{"compound": "water-solvated [MoO(C₆H₅O₇)(H₂O)₂] complex", "system": "distorted octahedral, doublet, ligand bound by 1 alcohol O and 2 carboxyl O, protonated at carboxyl O; ligand, in any protonation state: citrate", "method": "ωB97M-V/SMD//B3LYP-D4 with no outer waters", "Mo partial atomic charge (IAO) [e]": 1.79, "net IAO charge of the citrate ligand [e]": -1.71, "mean IAO charge of the aqua ligands [e]": 0.22, "IAO charge on the oxo ligand [e]": -0.51, "highest IAO charge on any H atom [e]": 0.454, "atomic spin population of molybdenum": 0.97}